Simulation summary

Within r²SCAN+rVV10, the reaction Al-O + NH3 → Al-NH2 + H-O of one molecule with one Al-O bond in LaAlO3 in the amorphous state (at one 1.76 Å bond picked as typical, with the attacked Al bonded to 4 O, and the leaving O to 2 Al and 1 La at angles of 120° and 134° to the bond) (remark: a learned potential made the glass; other bonds change too) is found to have a ZPE(pre-reaction complex) − ZPE(free molecule) − ZPE(empty glass) of 0.16 eV.
Within TASK, interstitial H near the interface of amorphous HfO2 on monolayer WSe2 (0.3 Å into the monolayer WSe2 from interface 2, bonded to 1 O at charge +1, bonded to 1 Se at charge -1) (remark: one site in one model; one charge is only metastable; includes a wider rearrangement of the stack; the defect moves or rebonds away from this site; its depth differs with its charge; the same calculation in HSE06 missed its lab check) is found to have a thermodynamic charge transition level ε(+1/-1) relative to the valence band maximum of monolayer WSe2 of 2.36 eV.
Mg on Si's site next to S on O's site in α-quartz SiO2 (P3221) (charge +2, C1 symmetry) was studied in PBEsol at r²SCAN's lattice, where its ⟨d(S–O)⟩ over 2 O neighbors of the defect S equals 1.614 Å.
Within HSE06 ΔSCF, an Al atom (bonded to 4 O at 1.73 to 1.78 Å; 2.2 Å from the defect's centre; 2.9 Å into the amorphous Al2O3 from the interface) at an O vacancy (charge +2; 1.0 Å into the amorphous Al2O3 from the interface) in a stack of a-Al2O3 on (-201)-oriented β-Ga2O3 (remark: atoms' shifts narrowly missed their lab check; one small model of the interface; the glass has partly ordered; the frozen core made Al's shifts 12% off in test molecules) is found to have a ΔBE (Al 2p, same atom, with defect minus without) of 1.11 eV.
Within transition-state theory with Eckart tunneling on ωB97M-V//ωB97X-D3(BJ), the vapor-phase conversion of RhCl(PF3)2 and N2O to RhOCl(PF3)2 and N2 via oxygen transfer (remark: this method missed its lab check on rates; spin-contaminated; a lower saddle may exist; needs a change of spin, so may be far slower; a far lower saddle may exist) is found to have a log10 of the ratio of the singlet-path reaction rate to the collision rate at 100 °C in the high-pressure limit of -23.0, a log10 of the ratio of the singlet-path reaction rate to the collision rate at 200 °C in the high-pressure limit of -18.9, a log10 of the ratio of the singlet-path reaction rate to the collision rate at 300 °C in the high-pressure limit of -16.1 and a log10 of the ratio of the singlet-path reaction rate to the collision rate at 400 °C in the high-pressure limit of -14.2.
Within HSE06 hybrid DFT, a vacant O site with H introduced at the defect near the boundary between HfO2 and (001)-oriented Ge (0.4 Å into the amorphous HfO2 from interface 1, the upper (001) face of Ge against HfO2) (remark: one site in one model; the passivant doesn't stay bonded at the defect; includes a wider rearrangement of the stack; not checked against measurements) is found to have an energy gained on binding a free hydrogen atom when the Fermi level lies at germanium mid-gap of 3.35 eV and a hydrogen binding energy referenced to the free atom for a Fermi level at the germanium conduction band edge (positive when bound) of 3.01 eV.
Within RPBE//rev-vdW-DF2, SiHF2(ads) → SiF2(ads) + H(ads) on HfSi(210) (Si termination, b < c < a setting) is found to have an energy barrier for the surface reaction from the adsorbed initial state of 0.30 eV.
Within r²SCAN+rVV10 with HSE06 band edges, an Er-on-Bi substitution in rhombohedral Bi2Se3 (R-3m) (with the pure elements as reservoirs) (remark: the guest's 4f shell is frozen; not checked against measurements) is found to have a defect formation energy E^f for a mid-gap Fermi level of -4.09 eV and a thermodynamically stable charge state at EF = E_VBM + Eg/2 of 0.00 e.